ZnGa2SnP4 [I-42m], temperature: 300 | r²SCAN | phonon thermal conductivity κph in the direction where it is highest, from the Boltzmann equation with r2SCAN at room temperature 50.71 W/(m K) | lattice contribution to the thermal conductivity at room temperature (directional average, single isotope per element, r2SCAN + BTE) 56.87 W/(m K) | relative weight of four-phonon processes in the scattering of heat-conducting phonons at room temperature (r2SCAN Boltzmann transport) 13.5 % | phonon mean free path at 50% cumulative lattice thermal conductivity at room temperature (BTE, r2SCAN) 531.9 nm | BTE-calculated LTC along the a axis at room temperature using r2SCAN 50.71 W/(m K) | κL along b at room temperature (r2SCAN, phonon BTE) 50.71 W/(m K)
TlBa2NbO6 [Fm-3m] | HSE | atomic volume 14.8 Å^3/atom
VH2 [I4/mmm], (101) surface | r²SCAN | E_surf 1.01 J/m^2
MgRh2TiO6 [R3] | r²SCAN+U | calculated density 5.99 g/cc | formation energy ΔEcp relative to the most competing phases 12 meV/atom
BaZnBe2(BO3)2F2 [P-3] | HSE | magnetization M 0.00 Bohr magnetons per atom
BeSeO4 [C2221] | r²SCAN+rVV10 | magnetization M 0.00 Bohr magnetons per atom
Hf5AuBi2 [Cmcm] | Meep, on r²SCAN | dense L/S contrast of the mask 93.2 % | mask ΔBF between two pitches 6.8 nm
(010)-oriented BaLa3LuSi3O13 surface [P2_1] | r²SCAN (remark: may be polar) | E_surf 1.58 J/m^2
MgAl2SiP4 [I-42m], temperature: 800 | Boltzmann equation in r²SCAN+rVV10 | isotropic average of the lattice thermal conductivity tensor at 800 K (Boltzmann transport, r2SCAN meta-GGA) 13.28 W/(m K) | lattice contribution to the thermal conductivity along the least conducting axis at 800 K, calculated by solving the BTE with the r²SCAN functional 13.12 W/(m K) | r2SCAN Boltzmann-transport lattice thermal conductivity anisotropy (highest/lowest direction) at 800 K 1.02 | mean relative phonon linewidth at 800 K (BTE, r2SCAN) 1.50 % | r2SCAN BTE coherent share of κ_lat at 800 K 2.45 %
Sr3Mg2CdZn3Sb6 [P31m], (11-22) surface | r²SCAN | E_surf 0.36 J/m^2
Sc3In3Te4I4 [R3m] | HSE | calculated smallest direct gap 1.18 eV
Ni2Be6Si [I4_1/amd] | r²SCAN | formation energy per atom -0.26 eV per atom
Li3Hf3Ta2Co5Ge5 [R3m] | r²SCAN+rVV10 | calculated density 10.54 g/cc | formation energy ΔEcp relative to the most competing phases 51 meV/atom | E_coh 5.29 eV per atom
LaNiO2 [P4/mmm] | r²SCAN | formation energy per atom -2.45 eV per atom
CrVN2 [P-3m1] | revTPSS | atomic volume 8.3 Å^3/atom
Pd2HfS6 [R-3m], start: HSE06, carriers: electrons | G0W0 from HSE06, with spin-orbit coupling where it matters, averaged at 300 K, over all directions | mean G₀W₀ electron effective mass 0.57 m_e